C2PbSnV4 (P-6m2) | PBEsol | bulk modulus K 149 GPa
Al2N8Sc3Y3 (R3m) | PBEsol | bulk modulus K 198 GPa